First-principles data

compound  symmetry  system  method  dNN(As), bulk, q = 0 [angstrom]  net charge on the arsenic atom from Löwdin population analysis, for the bulk defect with total charge 0 [e]  relaxation volume in the bulk, charge state 0 [Å3]
gallium nitride  #186  As_N at the perfect basal screw dislocation, Burgers vector 1/3⟨11-20⟩, line along ⟨11-20⟩, core structure: shuffle set, in the middle of a six-membered ring, one defect per 12.7 Å of line  r²SCAN  2.25  -0.20  17.2